{"compound": "Ta2WCo9", "space_group": "No. 123", "method": "r2SCAN", "mean density of states in a window of roughly ±0.4 eV centred on EF [states/eV per atom]": 0.760}
{"compound": "Ba2Au3Si", "space_group": "Pmm2", "method": "SCAN+rVV10", "mean density of states in a window of roughly ±0.4 eV centred on EF [states/eV per atom]": 0.522}
{"compound": "Ta3W3Mo", "space_group": "No. 8", "system": "Re_W center (site 1 of 3), 1 in 12", "method": "LDA", "mean density of states in a window of roughly ±0.4 eV centred on EF [states/eV per atom]": 0.593}
{"compound": "Zr4NiGa", "space_group": "No. 97", "system": "Zn_Ni center, 1 in 4", "method": "v2-sregTM", "mean density of states in a window of roughly ±0.4 eV centred on EF [states/eV per atom]": 1.101}